DFT results

| Formula | Case | Theory | Result |
|---|---|---|---|
| the first intermediate in the aqueous cleavage of the In-As bond of In(OH)2(H2O)-AsH2 (a cluster model of InAs) by HF | 6 further explicit waters, etchant at 1 mol/L, a path on which the metal first binds the new group; at this point: with the bond whole and no new group other than water on the metal | ωB97M-V/SMD//B3LYP-D4 | Wiberg bond order between the central In and the leaving As 0.49; partial charge on the central In from IAO population analysis 1.45 e; partial charge on the leaving arsenic from intrinsic atomic orbital analysis 0.29 e |
| intermediate in the aqueous oxidation of the In-As bond of InCl<sub>2</sub>(H<sub>2</sub>O)-AsH<sub>2</sub> (a cluster model of InAs) by H<sub>2</sub>O<sub>2</sub> | 3 further explicit waters, etchant at 1 mol/L, multistep oxidation; at this point: with the bond whole and no new group other than water on the metal after the oxidant has split | ωB97M-V/SMD//B3LYP-D4 | Wiberg bond order between the central In and the leaving As 0.47 |